Computed values

clean (110) surface of tungsten, reaction MoCp2H2 → C10H11Mo* + H* (by C-H scission; MoCp2H2 = bis(cyclopentadienyl)dihydridomolybdenum) at a full inhibitor layer of butanethiol (bound by BuSH → C4H9S* + ½ H2; 6.1 per nm²), 1.48 nm² cell | r²SCAN+rVV10 (remark: not checked against measurements; from a constrained structure, not a true saddle) | transition-state energy (relative to the separated reactants) 5.57 eV | activation barrier (from the adsorbed state) 5.92 eV
clean (111) surface of copper, reaction Si(NCO)4 → Si(NCO)3* + NCO* at a full inhibitor layer of aniline (bound by aniline → C6H6N* + ½ H2; 5.4 per nm²), 1.48 nm² cell | optB88-vdW//r²SCAN+rVV10 (remark: not checked against measurements; a surface atom is drawn up, over an unknown barrier; from a constrained structure, not a true saddle; its electronic state is in doubt) | transition-state energy (relative to the separated reactants) 2.60 eV | activation barrier (from the adsorbed state) 3.17 eV | shift of the transition-state energy by the inhibitor (inhibited less uninhibited surface, each at its best site) 2.13 eV
O-terminated TiN(111) with 1 ML O on the sites of the next N layer and H on 1/3 of the O atoms, reaction O-[C6H11]* + Hf(NMe2)4 → O-Hf(NMe2)3* + [C6H11]NMe2 (Hf(NMe2)4 = tetrakis(dimethylamido)hafnium) at a full inhibitor layer of 3-hexyne (bound by hexyne + H* → C6H11*; 3.1 per nm²), 1.62 nm² cell | rev-vdW-DF2//r²SCAN+rVV10 (remark: not checked against measurements; from a constrained structure, not a true saddle; other bonds change too) | transition-state energy (relative to the separated reactants) 5.70 eV | activation barrier (from the adsorbed state) 6.31 eV
a-HfO₂ slab with 6.7 surface OH per nm², reaction HfCl4 → HfCl3* + Cl* at a full inhibitor layer of pinacolborane (bound by HBpin + H* → BC6H12O2* + H2; 3.3 per nm²), 1.19 nm² cell | ωB97M-V//r²SCAN+rVV10 (remark: not checked against measurements; one patch of a glass that a learned potential made; the top may be a constrained point on the way into the layer) | transition-state energy (relative to the separated reactants) 2.68 eV | shift of the transition-state energy by the inhibitor (inhibited less uninhibited surface, each at its best site) 5.22 eV
clean (0001) surface of ruthenium, reaction Al(iBu)3 → Al(iBu)2* + iBu* (Al(iBu)3 = triisobutylaluminium) at a full inhibitor layer of aniline (bound by aniline → C6H6N* + ½ H2; 1.9 per nm²), less one molecule per cell,, 1.57 nm² cell | rev-vdW-DF2//r²SCAN+rVV10 (remark: not checked against measurements; from a constrained structure, not a true saddle) | transition-state energy (relative to the separated reactants) -2.06 eV
a-SiO₂ slab with 4.1 surface OH per nm², reaction O-H* + Mo(MeCp)(CO)2(NO) → O-Mo(CO)2(NO)* + MeCpH (Mo(MeCp)(CO)2(NO) = dicarbonyl(methylcyclopentadienyl)(nitrosyl)molybdenum) at a full inhibitor layer of acetic acid (bound by AcOH + OH* → C2H3O2* + H2O; 3.4 per nm²), 1.45 nm² cell | optB88-vdW//r²SCAN+rVV10 (remark: not checked against measurements; one patch of a glass that a learned potential made; the slab has a lower form) | transition-state energy (relative to the separated reactants) 1.55 eV | activation barrier (from the adsorbed state) 2.51 eV | shift of the transition-state energy by the inhibitor (inhibited less uninhibited surface, each at its best site) 1.13 eV | reaction energy (from the separated reactants to the adsorbed products) 0.08 eV | reaction energy (from the separated reactants to the separated products) 0.78 eV